Simulation summary

Tetrakis(tert-butoxo)hafnium adsorbed on a-TiO₂ with a surface OH coverage of 4.1 per nm² (1.46 nm² cell) was studied in HSE06-D3(BJ)//r2SCAN+rVV10 (remark: not checked against measurements; crowded by its periodic images; one patch of a glass that a learned potential made), where its molecular adsorption energy (negative if bound) equals -2.66 eV.
O-site P in bixbyite In₂O₃ (Ia3̄, cubic) (charge +1, P relaxed off the site, no free-carrier scattering, 1e20 defects/cm³) was studied in r2SCAN + T-matrix and Boltzmann transport (remark: this method missed its lab check on dopants that give free carriers; the defect's scattering is probably a little low), where its reduction of the lattice thermal conductivity at 300 K equals 24 % and its added thermal resistivity at 300 K equals 24 m K/kW.
CHOH(ads) on Si-terminated TiSi₂(111), C54 phase was studied in rev-vdW-DF2 (remark: this method missed its lab check), where its formation energy (against CH4(g), H2O(g) and H2(g)) equals 1.84 eV.
Within HSE06 ΔSCF on r2SCAN geometries, a Zn atom (neighbours O at 1.92, 2.00 and 2.06 Å; H at 1.63 Å; nearest metal Zn at 2.58 Å; 1.63 Å from the defect) at an O vacancy holding one H (charge +1; as H on metal; the missing O was bonded to 4 Zn; nearest metals Zn at 1.9 Å, Zn at 2.0 Å, Zn at 2.0 Å, Zn at 2.8 Å and Zn at 3.1 Å) in amorphous InZnO_x (In/Zn = 1/5) (remark: not checked against measurements; a learned potential made the glass; without the cell's charged background, about 0.2 eV higher per unit of positive charge) is found to have a core-level Zn 2p binding-energy shift (relative to its element's mean in the defect-free film) of 0.53 eV.